According to PBEsol0, LaLuAl2O6 (I-42m) (+2% biaxial strain in the (001) plane) has a calculated smallest direct gap of 6.210 eV.